## PbCu$_{3}$O$_{4}$ (Pm$\bar{3}$n)
r2SCAN+U results
largest atom-resolved magnetic moment: 0.49 μ_B
saturation magnetization: 0.00 T
abs(P(E$_{F}$)): 0.00 %
energy of the lowest non-ferromagnetic order relative to the ferromagnetic state: -7 meV per magnetic atom

## MnN (P4)
r2SCAN meta-GGA results
density ρ: 6.13 g/cm3
E$_{hull}$ (compound itself excluded from the hull): 17 meV/atom
cohesive energy (E$_{coh}$): 4.58 eV per atom
DOS at E$_{F}$: 0.28 per eV per atom

## SrRuGe$_{3}$ (I4mm), (100)-oriented surface
r2SCAN meta-GGA results
remark: on (100), next to Ru
r2SCAN H$_{2}$* dissociation barrier: 0.03 eV
r2SCAN TS energy for H$_{2}$ dissociation relative to the gas-phase molecule and clean surface: -0.73 eV
H$_{2}$ dissociated-state energy with the fragments next to each other (r2SCAN meta-GGA): -0.80 eV

## InNbMoO$_{7}$ (P$\bar{3}$), (0001)-oriented surface
band alignment in G0W0 (on r2SCAN's bands) results
IP (G0W0): 10.21 eV
E$_{vac}$ − E$_{CBM}$ (G0W0, most stable face): 5.29 eV

## PbZn$_{2}$O$_{4}$ (Cmmm)
r2SCAN meta-GGA results
density ρ: 7.60 g/cm3
E$_{hull}$ (compound itself excluded from the hull): 25 meV/atom
cohesive energy (E$_{coh}$): 3.77 eV per atom

## Ni$_{7}$MnO$_{8}$ (Fm$\bar{3}$m)
r2SCAN+U results
mean atomic volume: 9.4 Å³/atom

## TaSbO$_{4}$F$_{2}$ (C2/m)
r2SCAN meta-GGA results
mean atomic volume: 14.7 Å³/atom

## TaNb$_{2}$Bi (P4/nmm)
r2SCAN+rVV10 results
mean atomic volume: 21.1 Å³/atom

## Bi3Sb3F22 (P1)
HSEsol results
computed energy gap: 5.28 eV

## K4Hg3MoS8 (P2)
r2SCAN+rVV10 results
mean atomic volume: 27.0 Å³/atom

## La$_{10}$Zn$_{6}$O$_{21}$ (Fmm2)
r2SCAN+U results
E$_{hull}$ (compound itself excluded from the hull): 80 meV/atom

## PdCu$_{47}$Ge$_{6}$ (P1), (001)-oriented surface
the study of adsorption in HSE06 (starting from r2SCAN's structures) results
E$_{ads}$ of CO (HSE06): -0.52 eV

## GaTe (R3m)
r2SCAN+rVV10 results
shear modulus of elasticity: 17 GPa
E: 42 GPa

## Ba$_{3}$PtZrS$_{6}$ (Cc)
r2SCAN meta-GGA results
mean atomic volume: 26.4 Å³/atom

## In15GaN16 (I-43m)
r2SCAN+rVV10 results
magnetic moment: 0.00 μ_B/atom

## Ac$_{6}$WO$_{12}$ (R$\bar{3}$), (21$\bar{3}$1)-oriented surface, against: Si
HSE06, as a correction to r2SCAN+rVV10 results
remark: about 0.3 eV less on a face of like energy
ionization energy I from DFT-HSE06: 6.09 eV
HSE06 electron affinity: 1.66 eV